Computed values

Formula & Space group & Case & Method & Remark & Calculated E$_{opt}$ (lowest bright exciton, QP gap from G0W0) [eV] \\
\hline
trigonal KMg$_2$ScS$_4$ & P$\bar{3}$m1 & gap: G0W0 & the Bethe-Salpeter equation (on r2SCAN's bands, from G0W0's gap) & - & 3.96 \\
triclinic K$_{11}$In(PO$_4$)$_4$ & P1 & - & the Bethe-Salpeter equation (on r2SCAN's bands, from G0W0's gap) & - & 5.49 \\
TeSe2O6 & Pa-3 & gap: G0W0 & the Bethe-Salpeter equation (on r2SCAN's bands, from G0W0's gap) & - & 3.48 \\
triclinic Ti(NH$_3$)$_2$(CH$_4$)F$_4$·H$_2$O & P1 & gap: G0W0 & the Bethe-Salpeter equation (on r2SCAN's bands, from G0W0's gap) & - & 6.65 \\
RbZnBrCl2 & Pnma & gap: G0W0 & the Bethe-Salpeter equation (on r2SCAN's bands, from G0W0's gap) & - & 5.15 \\
triclinic (BF$_3$)(SOF$_2$)(CF$_4$)$_2$ & P1 & gap: G0W0 & the Bethe-Salpeter equation (on r2SCAN's bands, from G0W0's gap) & - & 6.19 \\
rhombohedral molybdenum trioxide & R3c & gap: G0W0 & the Bethe-Salpeter equation (on r2SCAN's bands, from G0W0's gap) & - & 3.57 \\
SiO(SO3) & P21/c & gap: G0W0 & the Bethe-Salpeter equation (on r2SCAN's bands, from G0W0's gap) & - & 5.96 \\
monoclinic yttrium pyrogermanate & C2/m & gap: G0W0 & the Bethe-Salpeter equation (on r2SCAN's bands, from G0W0's gap) & - & 6.19 \\
cubic Rb$_2$ErGaF$_6$ & Fm$\bar{3}$m & gap: G0W0 & the Bethe-Salpeter equation (on r2SCAN's bands, from G0W0's gap) & 4f levels left out & 5.81 \\
monoclinic In$_2$P$_2$O$_7$ & P2$_1$/c & - & the Bethe-Salpeter equation (on r2SCAN's bands, from G0W0's gap) & - & 5.61 \\
orthorhombic KMgI$_3$ & Pnma & - & the Bethe-Salpeter equation (on r2SCAN's bands, from G0W0's gap) & - & 4.95 \\
monoclinic Sn(TeO$_3$)$_2$ & P2$_1$/c & gap: G0W0 & the Bethe-Salpeter equation (on r2SCAN's bands, from G0W0's gap) & - & 4.96 \\
triclinic Rb$_7$GaP$_8$O$_{24}$ & P1 & gap: G0W0 & the Bethe-Salpeter equation (on r2SCAN's bands, from G0W0's gap) & - & 6.18 \\
orthorhombic thallium metaphosphate & Pnma & gap: G0W0 & the Bethe-Salpeter equation (on r2SCAN's bands, from G0W0's gap) & - & 6.10 \\
Rb3NaEr2(IO3)F9 & R3m & gap: G0W0 & the Bethe-Salpeter equation (on r2SCAN's bands, from G0W0's gap) & 4f levels left out & 6.05 \\
trigonal CsScP$_2$Se$_6$ & P312 & gap: G0W0 & the Bethe-Salpeter equation (on r2SCAN's bands, from G0W0's gap) & - & 3.26 \\
triclinic In$_3$Ge(PF$_6$)$_3$ClF & P1 & gap: G0W0 & the Bethe-Salpeter equation (on r2SCAN's bands, from G0W0's gap) & - & 5.94 \\